Mg4Zn3O7 (space group R-3m) (-1% biaxial strain in the (0001) plane) was studied in DFT (LDA), where its m$_e$* equals 0.32 m_e.

Within DFT-r2SCAN, Sr$_2$CaHf$_3$O$_9$ (space group Pm) is found to have a m$_e$* of 0.71 m_e.

Within DFT-r2SCAN, GeC (space group P3m1) (at 2 GPa) is found to have a m$_e$* of 0.45 m_e.

Within MN15-L, Hf2ZrS5Se (space group P3m1) is found to have a m$_e$* of 0.75 m_e.

tetragonal perovskite potassium metaniobate ([110], [001] shear strain component = +3.6%) was studied in TPSS (remark: doubtful: the cells may differ in a second way, such as a distortion that only some of them made, so their differences needn't come from the stated change), where its m$_e$* equals 0.54 m_e.

BaTeH$_6$ (space group C2) was studied in AM05, where its m$_e$* equals 0.27 m_e.

Within WC, Rb$_2$PbSe$_2$O$_8$ (space group R-3m) is found to have a m$_e$* of 0.61 m_e.

Within r2SCAN+D3(BJ), bismuth selenide iodide (space group P2$_1$/m) (-1% (100) biaxial strain) is found to have a m$_e$* of 0.26 m_e.